DFT results

Co (#194), (0001) cleavage with Bi replacing Co atoms at the fracture plane, 4.78 Bi atoms/nm² (1 per 4 primitive surface cells), charge-neutral supercell, cleaved between atomic layers 1.98 Å apart by PBEsol (remark: not checked against measurements) => rigid ΔW$_{sep}$ per Bi atom (doped minus pure crystal) -1.98 eV, theoretical cohesive strength for rigid-block separation 26.5 GPa, relative change in peak traction with respect to the pure crystal -26.9 %
non-crystalline SnO$_{2}$, reaction Sn-O + NH3 → Sn-NH2 + H-O of one molecule with one Sn-O bond, at one Sn–O–Sn linkage of 141°, 2.04 Å breaking bond selected for a low-energy final state, target Sn bonded to 6 O, leaving O to 2 Sn by transition-state theory on r²SCAN+rVV10 (remark: not checked against measurements; a learned potential made the glass; other bonds change too; may be several orders of magnitude too high; the search is unsure in glasses with a metal; rough, as the saddle's unstable mode wasn't resolved; no tunnelling or back reaction) => log10 of the reaction rate constant k in s⁻¹ at 25 °C, starting from the molecular precursor state beside the bond 11.0, log10 per-bond rate (s⁻¹, equilibrated with 1 bar of gas, 25 °C) -2.6
SiO2 on Si(001), Si atom (bonded to 3 O at 1.62 to 1.65 Å and 1 C at 1.83 Å; bonded to the added C; 3.2 Å into the amorphous SiO2 from the interface) at a Si dangling bond (backed by three O) with added CH3 (charge 0; 2.8 Å into the amorphous SiO2 from the interface) in a stack by HSE06 ΔSCF (remark: atoms' shifts narrowly missed their lab check; one small model of the interface; the frozen core made Si's shifts 12% too large in test molecules; includes this model's interface dipole) => Si 2p CLS vs. the average BE inside defect-free Si 3.02 eV
polar orthorhombic (Pca21) Hf0.5Zr0.5O2 with Ga on 3.12% of the cation sites, Sc on 3.12% of the cation sites and compensating vacancies on 1.56% of the O sites, stress-free, one quasi-random Hf15Zr15GaScO63 cell, single domain, axis 1 the long one and 3 along the polarization as counted from fluorite by LDA (remark: not checked against measurements) => piezoelectric constant e$_{33}$ -1.34 C/m2, piezoelectric constant e$_{31}$ -0.88 C/m2, piezoelectric constant e$_{32}$ -1.35 C/m2, piezoelectric constant e$_{15}$ -0.11 C/m2, piezoelectric constant e$_{24}$ 0.80 C/m2
single Sb impurity atom in amorphous BN with sp² bonding, E$_{F}$ at midgap by HSE06 on r²SCAN geometries (remark: not checked against measurements; the glass is a bond-switching model; the guest binds to a flaw of the glass in some cells) => energetically favoured charge state 0.00 e
the reaction RuCl4* → RuCl3* + Cl* on Al-terminated RuAl(100) precovered with 6.5 CH3 per nm², 1.07 nm² cell by r²SCAN+rVV10//rev-vdW-DF2 (remark: the same calculation in rev-vdW-DF2 missed its lab check on clean surfaces' barriers; the layer rearranges into a higher form than its reference, and a lower one may exist; may be bound too weakly, as this method favours another spin) => transition-state energy relative to the adsorbed reactant 0.26 eV, transition-state level on the energy profile, with the gas-phase reactant as zero -2.68 eV, transition-state destabilization relative to the clean surface, both energies referenced to the gas (positive = less stable) 3.79 eV
the reaction HCOOH* → COOH* + H* on Mo(110) precovered with 2.9 (CH3)3CN per nm², 1.75 nm² cell by harmonic transition-state theory on RPBE//rev-vdW-DF2 (remark: the reactant is unbound in this method, so this means little) => log10 of the forward rate coefficient in s⁻¹ at 200 °C 13.0, log10 of the forward rate coefficient in s⁻¹ at 300 °C 13.1, log10 of the forward rate coefficient in s⁻¹ at 400 °C 13.1
amorphous indium gallium zinc oxide with an atomic ratio of In:Ga:Zn = 1:2:1, O atom (bonded to 1 In, 2 Ga and 1 Zn; 3.18 Å from the defect) at an O vacancy (charge +2; the missing O was bonded to 1 In and 2 Ga; nearest metals Ga at 2.0 Å, In at 2.4 Å, Ga at 3.0 Å, Ga at 3.1 Å and Ga at 3.2 Å) by r2SCAN (remark: such values missed their lab check; a learned potential made the glass) => ¹⁷O quadrupolar coupling constant C_Q 2.36 MHz, asymmetry η$_{Q}$ of the quadrupole coupling tensor 0.72
diffusion of the Ru self-interstitial along the coincidence interface of RuAl(110) with O-terminated α-quartz SiO2(0001), matched at 10:6 surface cells, rotated by 0°, SiO2 strained by 1.1% and -1% by r2SCAN (remark: this method missed its lab check; an idealized interface; the defect's lowest form includes an antisite, and might come apart; a path might leave an antisite behind; the host has moments that may be an artifact; not relaxed in its magnetic state; the interface was relaxed in a higher electronic state) => ΔE$_{m}$ ([001]) 2.46 eV, ΔE$_{m}$ ([1-10]) 2.46 eV, minimum migration barrier over directions, relative to the bulk value 2.39 eV, migration barrier in the easiest direction minus the bulk's, plus the segregation energy -1.91 eV
adsorbate-free Cu(100), N atom (bonded to 5 Cu of the surface) of adsorbed atomic N, coverage 0.99 × 10¹⁴ cm⁻² by RPBE ΔSCF on r²SCAN+rVV10 geometries => binding energy of the N 1s photoemission line (zero at the Fermi level, calibrated using one measured line) 396.47 eV
Rh_i in amorphous Hf$_{2}$Si$_{2}$O$_{5}$N$_{2}$, +3 charge state, Fermi level at the middle of the gap, averaged over supercells using the most stable site in each by r2SCAN (remark: not checked against measurements; a learned potential made the glass; charge or spin leaves the guest in some cells) => solution energy with respect to elemental bulk Rh 3.77 eV, solution energy relative to an isolated Rh atom -1.64 eV
monoclinic HfO$_{2}$(-111), initially bare, with O replaced by 2 Cl at 5.3 per nm², recoil ejection of HfCl2 from the surface, outward normal recoil on the HfCl$_{2}$ moiety as a whole, bridging ligands shared with neighbours included, surface coordination 4 Hf-O/2 Cl-Hf, Hf 5.73 Å down from the highest atom, 1.31 nm² surface cell, 0 K by r2SCAN => pre-recoil average Bader net charge of the oxygen atoms bonded to it -1.29 e